Calculated properties

crystal, space group, case, method, result
AgPbAsS3, P2_1/c, -, PET-MAD-S 1.6 (machine-learned potential), energy of formation -0.4 eV per atom
YMn4Al8, I4/mmm, -, r2SCAN, density of states within about 0.4 eV of the Fermi level 0.586 states/eV per atom
(110)-oriented Nb5Cu surface, P4/mmm, 9.3 Å thick film, HSE06, work function 4.5 eV
TiCuNi4, R3m, -, EAM (force field), bulk modulus 132 GPa
(100)-oriented Rh2O3(II)-type iron(III) oxide surface, -, 10.3 Å thick film, r2SCAN, mean distance to the nearest neighbour 1.948 Å; distance between the film's outermost nuclei 9.592 Å; shortest distance between two atoms 1.855 Å
phi-AgIn2, I4/mcm, "Ga substituting for Ag, 1 in 8", LDA, density of states within about 0.4 eV of the Fermi level 0.376 states/eV per atom
(010)-oriented Ga3Al2P2Sb3 surface, Cm, 6.2 Å thick film, PET-OMat-S (machine-learned potential), surface energy 0.6 J/m²
ZrMoN2, P31m, "(10-10) surface, 6.0 Å film", PBEsol, work function 3.6 eV